Computed values

Crystal & Space group & System & Functional & Remark & Result \\
\hline
ordered Li0.5Na0.5BiSe2 & P2/m, no. 10 & - & BEEF-vdW & doubtful: it includes the strain energy of another functional's geometry & heat of formation -0.7 eV per atom \\
La1 Li1 S2 & R-3m, no. 166 & - & MACE-MPA-0+D3(BJ) (machine-learned potential) & - & frequency of the lowest Γ-point optical mode (negative values denote imaginary frequencies) 140.3 cm-1 \\
indium bismuthide (InBi) & P2_1/m, no. 11 & - & PBEsol & - & theoretical Eg 0.0 eV \\
ordered BaLaCuSe1.5S1.5 & Pm, no. 6 & +4.5% biaxial strain in (001), no Poisson relaxation & SCAN & - & theoretical min. direct gap 1.256 eV \\
RhNi3Cu4 & I4/mmm & at 20 GPa & WC & - & net magnetic moment μ 0.1 Bohr magnetons per atom \\
KNiRhCl6 & P-31m & - & r2SCAN+rVV10 & - & maximum site-projected spin moment 1.480 μ_B \\
Bi1 Na2 Rb1 & Fm-3m, no. 225 & - & r2SCAN & - & heat of formation -0.5 eV per atom \\
Ca1 Ge2 S3 & I4/mmm, no. 139 & - & HSE06 & - & heat of formation -0.8 eV per atom \\